Calculated properties

r2SCAN ΔSCF on r2SCAN+rVV10 geometries gives an O atom (in CHO2; bonded to C; accepting an H bond from O) of reacted HCOOH (split into CHO2 (on La) and H (on O)) on (0001) face of hexagonal-phase La2O3 after hydroxylation, with OH at an areal density of 10.0 nm⁻² (surface concentration Γ = 0.83 nm⁻²) (remark: not checked against measurements; one of several forms of this termination; the surface is metastable, as it has a lower form; other products may be lower) an initial-state contribution to the oxygen 1s chemical shift from oxygen bonded to carbon in HCOOH vapour of -1.93 eV.